Computed values

HSE06 run on monoclinic zirconium dioxide, Ga_Zr-La_Zr pair, charge -1, spin 1/2, about C1 symmetry, nucleus: Zr with 7 O at 2.03 to 2.37 Å, 2.14 Å from the atom with the most spin (remark: this charge is never the stable one; the isotropic part is numerically unsure by about 3 MHz; the isotropic part lacks core polarization) finished: isotropic ⁹¹Zr hyperfine coupling a = 14.3 MHz